{"formula": "TiMoCo8Al2", "sg": "P3m1", "xc": "DFT (PBEsol)", "polycrystalline transverse sound velocity [km s⁻¹]": 3.323, "Debye temperature from elastic constants [K]": 490.6}
{"formula": "BaSrCdLaTe4", "sg": "Imma", "case": "Imma order with 100% unlike pairs", "xc": "DFT (PBEsol)", "polycrystalline transverse sound velocity [km s⁻¹]": 1.680, "Debye temperature from elastic constants [K]": 172.6}
{"formula": "Re3Pt5", "sg": "Cmmm", "xc": "DFT (PBEsol)", "polycrystalline transverse sound velocity [km s⁻¹]": 2.615, "Debye temperature from elastic constants [K]": 354.9}
{"formula": "Zn3HgS3Se", "sg": "Amm2", "xc": "DFT (PBEsol)", "polycrystalline transverse sound velocity [km s⁻¹]": 2.188, "Debye temperature from elastic constants [K]": 262.9}
{"formula": "InGaAlN3", "sg": "I212121", "xc": "MACE-MPA-0 (machine-learned potential)", "polycrystalline transverse sound velocity [km s⁻¹]": 3.875, "Debye temperature from elastic constants [K]": 553.5}
{"formula": "HfCr4Zn3", "sg": "P4/mmm", "xc": "DFT (PBEsol)", "remark": "not the ground state", "polycrystalline transverse sound velocity [km s⁻¹]": 2.813, "Debye temperature from elastic constants [K]": 382.0}
{"formula": "AgAlGeS4", "sg": "P1", "xc": "PET-MAD-S 1.6 (machine-learned potential)", "polycrystalline transverse sound velocity [km s⁻¹]": 2.077, "Debye temperature from elastic constants [K]": 243.7}
{"formula": "CsAsH", "sg": "C2/m", "xc": "r2SCAN meta-GGA", "polycrystalline transverse sound velocity [km s⁻¹]": 1.262, "Debye temperature from elastic constants [K]": 134.9}
{"formula": "ScAgAlSn", "sg": "Pmmm", "xc": "r2SCAN meta-GGA", "polycrystalline transverse sound velocity [km s⁻¹]": 2.679, "Debye temperature from elastic constants [K]": 330.4}
{"formula": "ZrTi3B2", "sg": "P1", "case": "P1 order with 46% unlike pairs", "xc": "PET-OMat-S (machine-learned potential)", "polycrystalline transverse sound velocity [km s⁻¹]": 3.841, "Debye temperature from elastic constants [K]": 526.6}
{"formula": "Be2Sn2P3Sb", "sg": "C2", "xc": "vdW-DF2", "polycrystalline transverse sound velocity [km s⁻¹]": 3.123, "Debye temperature from elastic constants [K]": 358.5}
{"formula": "Cs2PbHfSe4", "sg": "P2/m", "xc": "r2SCAN meta-GGA", "polycrystalline transverse sound velocity [km s⁻¹]": 1.876, "Debye temperature from elastic constants [K]": 194.6}
{"formula": "Rb4BeAsP", "sg": "P1", "xc": "PET-MAD-S 1.6 (machine-learned potential)", "polycrystalline transverse sound velocity [km s⁻¹]": 1.459, "Debye temperature from elastic constants [K]": 146.3}
{"formula": "AgCu2MnSe4", "sg": "Aem2", "xc": "MACE-MPA-0 (machine-learned potential)", "polycrystalline transverse sound velocity [km s⁻¹]": 1.490, "Debye temperature from elastic constants [K]": 176.1}
{"formula": "CsRbZnH4", "sg": "Cmcm", "xc": "DFT (PBEsol)", "polycrystalline transverse sound velocity [km s⁻¹]": 1.730, "Debye temperature from elastic constants [K]": 222.7}
{"formula": "Na2YLaTe4", "sg": "P2/m", "xc": "DFT (PBEsol)", "polycrystalline transverse sound velocity [km s⁻¹]": 1.861, "Debye temperature from elastic constants [K]": 193.7}
{"formula": "FeRh7", "sg": "I4/mmm", "xc": "DFT (PBEsol)", "polycrystalline transverse sound velocity [km s⁻¹]": 3.586, "Debye temperature from elastic constants [K]": 500.9}
{"formula": "LiCuAlGaSe4", "sg": "Aem2", "xc": "PET-OMAD-S (machine-learned potential)", "polycrystalline transverse sound velocity [km s⁻¹]": 2.190, "Debye temperature from elastic constants [K]": 260.9}
{"formula": "Ga2Al2As3Sb", "sg": "P3m1", "xc": "HSE06 hybrid DFT", "polycrystalline transverse sound velocity [km s⁻¹]": 2.999, "Debye temperature from elastic constants [K]": 341.8}
{"formula": "FeIr4Cd3", "sg": "P4/mmm", "xc": "DFT (PBEsol)", "polycrystalline transverse sound velocity [km s⁻¹]": 1.916, "Debye temperature from elastic constants [K]": 258.5}
{"formula": "Fe7Pt3PdNi3", "sg": "P4mm", "case": "on the lattice of Fe7Co3PdNi3", "xc": "DFT (PBEsol)", "polycrystalline transverse sound velocity [km s⁻¹]": 3.244, "Debye temperature from elastic constants [K]": 482.9}
{"formula": "CoNi12Ag3", "sg": "P4/mmm", "xc": "r2SCAN meta-GGA", "polycrystalline transverse sound velocity [km s⁻¹]": 2.866, "Debye temperature from elastic constants [K]": 420.0}
{"formula": "Sc2AlNbO7", "sg": "C2/m", "case": "C2/m order with 100% unlike pairs", "xc": "SevenNet-l3i5 (machine-learned potential)", "polycrystalline transverse sound velocity [km s⁻¹]": 3.437, "Debye temperature from elastic constants [K]": 482.3}
{"formula": "LaFe2Zn2C", "sg": "P4/mmm", "case": "on the lattice of LaRu2Zn2C", "xc": "DFT (PBEsol)", "polycrystalline transverse sound velocity [km s⁻¹]": 2.522, "Debye temperature from elastic constants [K]": 335.5}